Computed values

r²SCAN+U+rVV10 run on KTi2Br8 in P-1 finished: nearest neighbours (Ti–Br) = 2.32 Å, nearest neighbours (K–Br) = 3.27 Å
DFT-r2SCAN run on Y6Ru2Ag in Immm finished: nearest neighbours (Ru–Ru) = 2.52 Å, nearest neighbours (Y–Ru) = 2.72 Å, nearest neighbours (Ru–Ag) = 3.08 Å, nearest neighbours (Y–Ag) = 3.11 Å
r²SCAN+U+rVV10 run on Ni(NH3)6(I3)2 in C2/c finished: nearest neighbours (N–H) = 1.02 Å, nearest neighbours (Ni–N) = 2.13 Å, nearest neighbours (H–I) = 2.80 Å, nearest neighbours (I–I) = 2.94 Å
r²SCAN+rVV10 run on Rb2Tl3NpS6 in C2/m finished: nearest neighbours (Np–S) = 2.48 Å, nearest neighbours (Tl–S) = 2.93 Å, nearest neighbours (Rb–S) = 3.25 Å
DFT-r2SCAN run on TmPaN2Se in I4mm finished: nearest neighbours (Pa–N) = 2.17 Å, nearest neighbours (Tm–N) = 2.25 Å, nearest neighbours (Tm–Se) = 3.34 Å
DFT-r2SCAN run on HfCoPt6 in P4/mmm finished: nearest neighbours (Pt–Pt) = 2.76 Å, nearest neighbours (Co–Pt) = 2.77 Å, nearest neighbours (Hf–Pt) = 2.80 Å
DFT-r2SCAN run on V2CuAu in P4mm finished: nearest neighbours (V–Cu) = 2.57 Å, nearest neighbours (V–V) = 2.67 Å, nearest neighbours (Cu–Au) = 2.68 Å
DFT-r2SCAN run on Y2FeCo2 in Immm finished: nearest neighbours (Co–Co) = 2.42 Å, nearest neighbours (Fe–Co) = 2.44 Å, nearest neighbours (Y–Co) = 2.92 Å
DFT-r2SCAN run on Sr3RhZn2 in Pnma finished: nearest neighbours (Rh–Zn) = 2.54 Å, nearest neighbours (Sr–Rh) = 3.12 Å, nearest neighbours (Sr–Zn) = 3.15 Å
DFT-r2SCAN run on W3Cr2 in P4/mmm finished: nearest neighbours (W–Cr) = 2.62 Å, nearest neighbours (W–W) = 2.70 Å
r²SCAN+U run on Rb3CoO4 in Imm2 finished: nearest neighbours (Co–O) = 1.68 Å, nearest neighbours (Rb–O) = 2.58 Å
DFT-r2SCAN run on Sr2AuSn6 in Amm2 finished: nearest neighbours (Au–Sn) = 2.67 Å, nearest neighbours (Sn–Sn) = 2.84 Å, nearest neighbours (Sr–Sn) = 3.41 Å, nearest neighbours (Sr–Au) = 3.49 Å
r²SCAN+rVV10 run on Rb2MgCl4 in I4/mmm finished: nearest neighbours (Mg–Cl) = 2.47 Å, nearest neighbours (Rb–Cl) = 3.24 Å
DFT-r2SCAN run on TaH2 in Fm-3m finished: nearest neighbours (Ta–H) = 1.95 Å
DFT-r2SCAN run on K3InF7 in Cm finished: nearest neighbours (F–F) = 1.92 Å, nearest neighbours (In–F) = 2.05 Å, nearest neighbours (K–F) = 2.59 Å
r²SCAN+rVV10 run on Fr2TlAlCl6 in Fm-3m finished: nearest neighbours (Al–Cl) = 2.33 Å, nearest neighbours (Tl–Cl) = 3.02 Å, nearest neighbours (Fr–Cl) = 3.80 Å
DFT-r2SCAN run on BaRh3As2 in C2/m finished: nearest neighbours (Rh–As) = 2.40 Å, nearest neighbours (Ba–As) = 3.36 Å
r²SCAN+rVV10 run on RbYPo2 in R-3m finished: nearest neighbours (Y–Po) = 3.18 Å, nearest neighbours (Rb–Po) = 3.67 Å
DFT-r2SCAN run on TaCrAlC in P6_3mc finished: nearest neighbours (Cr–C) = 2.00 Å, nearest neighbours (Ta–C) = 2.18 Å, nearest neighbours (Cr–Al) = 2.76 Å
r²SCAN+rVV10 run on RaSr2P2 in P-3m1 finished: nearest neighbours (Sr–P) = 3.02 Å, nearest neighbours (Ra–P) = 3.54 Å
r²SCAN+rVV10 run on Sr3PdSn3Bi2 in P-62m finished: nearest neighbours (Pd–Sn) = 2.91 Å, nearest neighbours (Sr–Pd) = 3.21 Å, nearest neighbours (Sn–Bi) = 3.31 Å
r²SCAN+rVV10 run on C12H10ClNO2Ru in P-1 finished: nearest neighbours (H–C) = 1.08 Å, nearest neighbours (C–O) = 1.23 Å, nearest neighbours (N–C) = 1.34 Å, nearest neighbours (Ru–O) = 2.07 Å, nearest neighbours (Ru–Cl) = 2.42 Å
DFT-r2SCAN run on Sm2Fe12P7 in P-6 finished: nearest neighbours (Fe–P) = 2.19 Å, nearest neighbours (Sm–P) = 2.89 Å
DFT-r2SCAN run on CaYPtCu in F-43m finished: nearest neighbours (Ca–Cu) = 3.00 Å, nearest neighbours (Ca–Pt) = 3.00 Å, nearest neighbours (Y–Pt) = 3.00 Å
DFT-r2SCAN run on Ba2Ca12Ga7 in P-6 finished: nearest neighbours (Ca–Ga) = 3.07 Å, nearest neighbours (Ba–Ga) = 3.84 Å
r²SCAN+U run on CsSn2MoF8 in P-1 finished: nearest neighbours (Sn–F) = 2.00 Å, nearest neighbours (Mo–F) = 2.07 Å, nearest neighbours (Cs–F) = 2.93 Å
DFT-r2SCAN run on Sc4RuPt3 in P4/mmm finished: nearest neighbours (Sc–Ru) = 2.78 Å, nearest neighbours (Sc–Pt) = 2.82 Å
DFT-r2SCAN run on Ba5Ca6 in Immm finished: nearest neighbours (Ca–Ca) = 3.69 Å, nearest neighbours (Ba–Ca) = 3.84 Å, nearest neighbours (Ba–Ba) = 4.16 Å
r²SCAN+rVV10 run on Cs3Ag2HgCl9 in P-3m1 finished: nearest neighbours (Ag–Cl) = 2.55 Å, nearest neighbours (Hg–Cl) = 2.62 Å, nearest neighbours (Cs–Cl) = 3.64 Å
DFT-r2SCAN run on SrPtAl in P4/nmm finished: nearest neighbours (Pt–Al) = 2.55 Å, nearest neighbours (Sr–Pt) = 3.29 Å
r²SCAN+rVV10 run on TlEuPS4 in Pnma finished: nearest neighbours (P–S) = 2.04 Å, nearest neighbours (Eu–S) = 2.94 Å, nearest neighbours (Tl–S) = 3.23 Å
r²SCAN+U+rVV10 run on VCl2F2 in P2/c finished: nearest neighbours (V–F) = 1.89 Å, nearest neighbours (V–Cl) = 2.15 Å